Calculated properties

NbZrHf2N [No. 123] | DFT-r2SCAN | EFG Vzz (Hf) -27.9 ×10²¹ V/m² | hafnium electric field gradient (EFG) asymmetry parameter 0.00 | absolute value of the nuclear quadrupole coupling constant of hafnium 2274 MHz | highest nuclear quadrupole resonance frequency of hafnium 487 MHz | EFG Vzz (Zr) -10.3 ×10²¹ V/m² | zirconium electric field gradient (EFG) asymmetry parameter 0.00
SnBi4Se7 [No. 164] | DFT-HSE06 | computed band gap 0.74 eV
AlNi4La2Si [No. 164] | DFT-r2SCAN | bulk modulus B 100 GPa
Mg2Pd5Bi [Pbam] | DFT-r2SCAN | Pd-4d N(EF) per eV per Pd atom 0.30 | Bi-6s N(EF) per eV per Bi atom 0.11 | Bi-6p N(EF) per eV per Bi atom 0.52
Ga3Ag2Y3 [No. 63] | DFT-r2SCAN | Im ε_inter at ħω = 3 eV 9.5 | Im ε_inter at ħω = 5 eV 8.4
TiAgS2 [No. 166] | DFT-r2SCAN | nearest-neighbour Ag–S distance 2.40 Å | nearest-neighbour Ti–S distance 2.43 Å
RuNiSr2O6 [No. 225] | r2SCAN+U (remark: metallic, and in good metals electrons carry most of the heat) | Pugh's ratio B/G 2.09 | P-wave velocity VP 6.51 km s⁻¹ | shear wave velocity 3.52 km s⁻¹ | average elastic wave velocity vm 3.93 km s⁻¹ | Debye temp. 510 K | minimum phonon thermal conductivity 1.4 W/mK
PaNiBa2O6 [No. 225] | DFT-r2SCAN | mean local plus induced spin moment per Ni atom 0.99 Bohr magnetons
C13H13BrO3S [No. 2] | r2SCAN+rVV10 | electron effective mass mn* (density of states) 5.8 m0 | CB effective density of states at 300 K 3.5e+20 cm^-3 | energy distance from the lowest conduction band to the next 0.01 eV | effective mass of holes 7.0 m0 | density-of-states mass md* for holes 6.8 m0 | valence-band effective DOS at 300 K 4.5e+20 cm^-3
Sr2BiInTe5 [Cmc21] | r2SCAN+rVV10 shifted to the HSE06 gap | long-wavelength limit of the optical refractive index n∞ 3.22 | ion-clamped dielectric constant 10.4 | refractive index at 589 nm 4.19 | long-wavelength refractive-index anisotropy 0.265 | double refraction for 589 nm light 1.018 | photon energy at which the direct absorption coefficient reaches 1 μm⁻¹ 1.69 eV
PdBa3Sb2 [No. 62] | r2SCAN+rVV10 | mean Bader atomic volume of barium 30.9 Å^3 | mean Bader atomic volume of palladium 27.3 Å^3 | mean Bader atomic volume of antimony 47.4 Å^3
Ga5Au2Ti4 [No. 10] | DFT-r2SCAN | formation energy from the elements -0.45 eV atom⁻¹
GaAg5 [No. 12] | DFT-r2SCAN | absorption cross section per particle volume (C_abs/V) for a small sphere immersed in water, 400 to 700 nm 22 μm²/μm³ | absorption cross section per particle volume (C_abs/V) for a small sphere immersed in water, 700 to 1350 nm 1.8 μm²/μm³
Sr2Hf3S8 [C2/m] | r2SCAN+rVV10 | effective mass of electrons 0.80 m0
Rh2GeSb [No. 26] | DFT-r2SCAN | EFG Vzz (Ge) 12.8 ×10²¹ V/m² | germanium electric field gradient (EFG) asymmetry parameter 0.57 | absolute value of the nuclear quadrupole coupling constant of germanium 60.5 MHz | highest nuclear quadrupole resonance frequency of germanium 9.81 MHz | EFG Vzz (Sb) -10.8 ×10²¹ V/m² | antimony electric field gradient (EFG) asymmetry parameter 0.77
Ga2PtIrBa [No. 129] | DFT-r2SCAN | V/N 20.6 Å3/atom